DFT results

compound	space group	case	theory	remark	result
InGaSe2	Pmn21	-	DFT (PBEsol)	-	E_f -0.47 eV/atom
Sn2SeS	P21/c	2 + 2 superlattice	rev-vdW-DF2	-	cell volume per atom 26.0 A^3/atom
Cr2S2Se	-	freestanding sheet, 180°-twisted bilayer, S-on-Cr stacking	LDA (VWN)	-	magnetic moment per atom 0.80 Bohr magnetons per atom
BaSrPt2Al2	Pmm2	superlattice, 1/1 stacking	PET-OMat-S (machine-learned potential)	-	cell volume per atom 26.4 A^3/atom
HfNbVTiSi8	Cm	superlattice, 1/1 stacking	DFT (r2SCAN)	-	theoretical band gap 0.00 eV
YAuZn	I4mm	-	PET-OMAD-S (machine-learned potential)	-	bulk modulus K 86 GPa
FeCoPtNi	Pmmm	-	DFT-LDA	-	density of states N(E) averaged over approximately E_F ± 0.4 eV 0.934 states/eV per atom; DOS spin polarization near E_F -34.71 %; largest local magnetic moment (spin contribution) 2.737 μB
WSiGe	P4/mmm	superlattice, 1/1 stacking	SevenNet-0 (machine-learned potential)	-	E_f -0.17 eV/atom
PbGeSe2Te	-	freestanding sheet, parallel bilayer, Se-on-Pb stacking	rVV10	-	cell parameter a 3.985 Å; average distance from each atom to its closest neighbor 2.831 Å; thickness t measured between outermost atomic centres 17.96 Å; distance between the centres of the two layers 10.21 Å
BaTaO3	Pm-3m	-	DFT (PBE)	-	theoretical band gap 0.00 eV
NbWTa2S3Te3Se2	P3m1	superlattice, 1/1 stacking	rVV10	-	cell volume per atom 23.3 A^3/atom
AgNbO3	R-3c	-	DFT (r2SCAN)	-	E_f -2.12 eV/atom
Cu2AlInO4	P3m1	superlattice, 1/1 stacking	MACE-MPA-0 (machine-learned potential)	-	cell volume per atom 12.1 A^3/atom
PtSe2	-	sheet, two layers, turned 180°, Se over Se	DFT (r2SCAN)	-	CBM depth below vacuum 4.59 eV
InAl2PAs2	Imm2	-	GFN1-xTB (tight binding)	-	cell volume per atom 22.8 A^3/atom
La2MnCoGe2	P-4m2	-	DFT (PBEsol)	doubtful	magnetic moment per atom 0.23 Bohr magnetons per atom
RuSi2	Fm-3m	-	DFT (r2SCAN)	-	density of states N(E) averaged over approximately E_F ± 0.4 eV 0.600 states/eV per atom
ScAlN2	C2/m	-	SevenNet-0 (machine-learned potential)	-	E_f -1.51 eV/atom
InSe	-	freestanding sheet, 180°-twisted bilayer, Se-on-In stacking	hybrid DFT (HSE06)	-	theoretical band gap 1.79 eV
Sb2SeTe2	-	sheet, two layers, parallel, Te over Se	MACE-MPA-0+D3(BJ) (machine-learned potential)	-	interlayer binding energy of the bilayer 0.268 J m⁻²
TaNbC	P3m1	-	DFT (PBEsol)	-	theoretical band gap 0.00 eV
VTe2	-	sheet, two layers, turned 180°, Te over V	DFT-LDA	-	magnetic moment per atom 0.26 Bohr magnetons per atom
GeBrI	-	freestanding sheet, 180°-twisted bilayer, I-on-Br stacking	DFT-LDA	-	interlayer binding energy of the bilayer 0.075 J m⁻²
WSeTe	-	freestanding sheet	PBE+D3(BJ)	-	E_f -0.16 eV/atom